Formula & Space group & System & Functional & Remark & Result \\
\hline
Sb₄SeTe₅ & No. 10 & - & PET-OMat-S+D3(BJ) (machine-learned potential) & - & volume per atom 31 Å^3/atom \\
(100)-oriented Na₂CdGeO₄ surface & No. 82 & 12.8 Å film & HSE06 & - & ionization energy 6.9 eV \\
Ba₂Au₂SnAs & No. 187 & neutral gold monovacancy (next to 3 As), 24-atom cell & r2SCAN & - & mean radial displacement of the defect's first coordination shell (positive outward) 0.016 Å; maximum displacement of a host atom from its unrelaxed position 0.106 Å \\
SrAu2SnSe4 & I222 & (100) surface, 10.2 Å film & PBEsol & - & workfunction 5.6 eV \\
(001)-oriented K₂IrBr₆ surface & No. 12 & 5.9 Å film & PBEsol & - & workfunction 5.7 eV \\
SrCuGe & No. 187 & substitutional lithium on the copper site, 1 in 8 & r2SCAN & - & length of lattice vector a 4.189 Å; c-axis lattice parameter 4.659 Å; ⟨d_NN⟩ (dopant site, 3-fold coordination) 2.527 Å; ΔV/V (per-atom volumes) 1.284 % \\
(10-10)-oriented Cs₂PbCl₆ surface & No. 164 & 18.9 Å film & N12 & - & electron affinity (EA) 4.7 eV \\
Fe2Si3 & P-3m1 & neutral Si vacancy (11-fold site), 30-atom cell & r2SCAN & - & mean radial displacement of the defect's first coordination shell (positive outward) -0.010 Å; maximum displacement of a host atom from its unrelaxed position 0.124 Å \\
InSiTe3 & - & sheet & r2SCAN & - & length of lattice vector a 7.111 Å; thickness between the outermost atoms 3.782 Å \\
TiPt₄Se₁₀ & No. 164 & neutral platinum self-interstitial, 45-atom cell & r2SCAN & - & DOS near E_F (about ±0.4 eV) 0.217 states/eV per atom \\
(100)-oriented AlBiO₄ surface & No. 65 & 6.5 Å film & PBEsol & - & electron affinity (EA) 7.1 eV \\
(110)-oriented FeCoPt surface & No. 107 & 3.8 Å film & HSE06 & doubtful: it includes the strain energy of another functional's geometry & specific surface energy 1.9 J/m2 \\